{"formula": "tetragonal (NH₄)₄NbW₃O₁₂", "sg": "I4̄m2, No. 119", "xc": "DFT-r2SCAN", "density [g/cm³]": 5.99, "energy above competing phases [meV/atom]": 44, "cohesive energy [eV/atom]": 4.61, "states at Fermi level [per eV per atom]": 0.11}
{"formula": "cristobalite-like boron phosphate", "xc": "DFT-r2SCAN", "density [g/cm³]": 2.79, "energy above competing phases [meV/atom]": -185, "cohesive energy [eV/atom]": 5.97, "experiment": "density 2.81 g/cm³"}
{"formula": "tetragonal Hf₂Zr₂PtCu", "sg": "P4/mmm, No. 123", "xc": "DFT-r2SCAN", "density [g/cm³]": 11.42, "cohesive energy [eV/atom]": 6.05, "states at Fermi level [per eV per atom]": 0.615}
{"formula": "NaBaCdBi", "sg": "F-43m", "xc": "r2SCAN+rVV10", "density [g/cm³]": 6.01, "energy above competing phases [meV/atom]": 159, "cohesive energy [eV/atom]": 2.39}
{"formula": "Mg2TiB6", "sg": "Pbam", "xc": "DFT-r2SCAN", "density [g/cm³]": 3.08, "energy above competing phases [meV/atom]": 199, "cohesive energy [eV/atom]": 5.32, "states at Fermi level [per eV per atom]": 0.25}
{"formula": "tetragonal LaAsO", "sg": "I4₁/amd, No. 141", "xc": "DFT-r2SCAN", "density [g/cm³]": 6.27, "energy above competing phases [meV/atom]": 5, "cohesive energy [eV/atom]": 5.74, "states at Fermi level [per eV per atom]": 0.15}
{"formula": "Ca2CuTa3N6", "sg": "R-3m", "xc": "r2SCAN+rVV10", "density [g/cm³]": 8.84, "energy above competing phases [meV/atom]": 108, "cohesive energy [eV/atom]": 6.44, "states at Fermi level [per eV per atom]": 0.30}
{"formula": "FeBe4", "sg": "I4/m", "case": "no spin", "xc": "DFT-r2SCAN", "density [g/cm³]": 3.69, "cohesive energy [eV/atom]": 3.99}